Simulation summary

| Crystal | Space group | lab value | Functional | Result |
|---|---|---|---|---|
| SbAsO3 | No. 14 | - | HSE06 | calculated lowest direct bandgap 4.65 eV |
| Li2CdGeTe4 | No. 121 | - | r2SCAN+rVV10 | calculated lowest direct bandgap 1.17 eV |
| CdIn2Cl6 | No. 149 | - | HSE06 | calculated lowest direct bandgap 3.16 eV |
| cubic trisodium antimonide | No. 225 | Na3Sb (hexagonal, Na3As type, P63/mmc): band gap 1.1 eV (n-type) | HSE06 | calculated lowest direct bandgap 1.09 eV |
| Si2OBr2 | No. 12 | - | HSE06 | calculated lowest direct bandgap 1.65 eV |
| YIO4 | No. 7 | - | HSE06 | calculated lowest direct bandgap 3.90 eV; ρ_calc 5.84 g/cm³ |
| Sr2HgAs2 | Cmc21 | - | HSE06 | calculated lowest direct bandgap 0.70 eV |
| AuI2Br | I4/mcm | - | HSE06 | calculated lowest direct bandgap 1.09 eV |